[HISS] substitutional O at the C site near the interface between SiO₂ and the polar faces of 4H-SiC, in the 4H-SiC, 4.2 Å away from interface 1 with SiO₂, Si face (0001) (remark: one site in one model; shallow levels aren't counted): equilibrium defect charge at EF − EV = 0, referenced to the 4H-SiC valence band = 2 e, q(EF = EC), 4H-SiC = 0.00 e